Within HSE06, LiSrP (space group P4/nmm) is found to have a calculated minimum direct band gap of 1.547 eV.
BaLi2HfSe3S (space group Cm) was studied in DD-RSH-CAM, where its calculated minimum direct band gap equals 4.005 eV.
Rb2H2S (space group C2/c) was studied in r2SCAN+D3(BJ), where its calculated minimum direct band gap equals 3.837 eV.
Within HSE06, ScAlCO (space group P63mc) (+0.8% uniaxial strain along [1-100]) is found to have a calculated minimum direct band gap of 3.417 eV.
GeSi3 (space group I-42d) (-3% uniaxial strain along [100]) was studied in HSE06, where its calculated minimum direct band gap equals 1.081 eV, its strain energy Es equals 7.366 meV/atom and its longitudinal stress in uniaxial tension (+) or compression (−) equals -3.701 GPa.
NaBHfO4 (space group I-4) was studied in PBEsol, where its calculated minimum direct band gap equals 4.281 eV.
GaAlN2 (space group Cm) was studied in HSE06, where its calculated minimum direct band gap equals 4.287 eV.
Within HSE06, B2NP (space group R3m) (-0.75% biaxial strain in the (0001) plane) is found to have a calculated minimum direct band gap of 2.268 eV, a strain energy Es of 1.727 meV/atom and a half-trace of the in-plane stress tensor (compression negative) of -4.299 GPa.
Within PBEsol, Na2HgSiS4 (space group I-42m) (-1.5% uniaxial strain along [110]) is found to have a calculated minimum direct band gap of 1.758 eV.
Cd2HgSeTe2 (space group Cm) (+2.25% shear strain between [001] and [010]) was studied in DSH, where its calculated minimum direct band gap equals 1.015 eV.
Within ωB97X, K2NiF4-type Ca2SiO4 is found to have a calculated minimum direct band gap of 12.22 eV.
rock-salt CaO (space group Fm-3m) (+1.6% biaxial strain in the (111) plane, other dimensions held) was studied in DD-RSH-CAM, where its calculated minimum direct band gap equals 7.522 eV. In the lab, unstrained CaO (NaCl structure, Fm-3m) shows a smallest direct gap of 6.88 eV (2 K, at X).
WO3 (space group P4/nmm) (+1.5% shear strain between [001] and [110]) was studied in r2SCAN0, where its calculated minimum direct band gap equals 2.792 eV, its strain energy Es equals 0.623 meV/atom and its shear stress σs equals 0.965 GPa. Measurements on unstrained WO3 (P21/c) find a smallest direct gap of 3.5 eV (direct optical gap, photoelectrochemical).
Within optB88-vdW, AgI (space group Cmme) (remark: doubtful: it relaxed to a cell whose proportions differ from the given one's by over 8%) is found to have a calculated minimum direct band gap of 2.200 eV. Measurements on AgI (wurtzite, P63mc) find a band gap of 2.8 eV (300 K).
Within TPSSh, Rb4BiAsSb4 (space group Fmm2) is found to have a calculated minimum direct band gap of 0.632 eV.
FrKF2 (space group R-3m) (-2.4% biaxial strain in the (0001) plane) was studied in r2SCAN+SOC, where its calculated minimum direct band gap equals 5.940 eV.